Compound; Space group; Theory; Remark; Bulk modulus B0 [GPa]
ordered ZnSnSe₁.₅Te₀.₅; Cm, No. 8; r²SCAN; -; 17
CdSbBr; P21/m; PET-OMAD-S+D3(BJ) (machine-learned potential); doubtful: this method may have relaxed the cell to another structure than the given one; 28
W₂IrCo; P4/mmm, No. 123; HSEsol; -; 359
NaLaOsH₆; F-43m, No. 216; PBEsol+D3(BJ); -; 69
Pt₈Ag; I4/mmm, No. 139; EAM (force field); -; 270
Zr₂Nb₂CoIrSi₄; C222, No. 21; MACE-MPA-0 (machine-learned potential); -; 168
LaPd₂Si; R-3m, No. 166; GGA-PBEsol; -; 108
MgVI₃Br; C2/m, No. 12; HSE06+D3(BJ); -; 23
Cs₂ThPbSeS₃; Pm, No. 6; HSE; -; 35
InGa₅Sb₆; P-4m2, No. 115; PET-MAD-S 1.6 (machine-learned potential); -; 47
HfSn₂GeO₈; Imm2, No. 44; GGA-PBEsol; -; 205
LuZr₃In₂; P-3m1, No. 164; r²SCAN; -; 91
ordered Zn₀.₅Hg₀.₅GeO₃; R3, No. 146; SevenNet-l3i5+D3(BJ) (machine-learned potential); -; 185
RuCuSn; P4/nmm, No. 129; GGA-PBEsol; -; 165
V2MoAl; P42/mmc; GGA-PBEsol; -; 195
AgAl₇; P-1, No. 2; PET-OMAD-S (machine-learned potential); -; 81
KLaSeTe; R3m, No. 160; PET-OMAD-S (machine-learned potential); -; 29
AgCu₂AsTe₄; I-42m, No. 121; HSE; -; 49
SnPbScI₇; Cm, No. 8; PET-OMAD-S (machine-learned potential); -; 12
Hf₃TaPd₂; P4mm, No. 99; PET-OMat-S (machine-learned potential); -; 141
ScIn2N3; P-3m1; SOGGA; -; 194
CoCu2SiSe4; I-42m; MACE-MPA-0 (machine-learned potential); not the ground state; 64
Mg₂PbGeP₂As₂; C2, No. 5; PET-MAD-S 1.6+D3(BJ) (machine-learned potential); -; 57
IrSF; P3m1, No. 156; optPBE-vdW; -; 52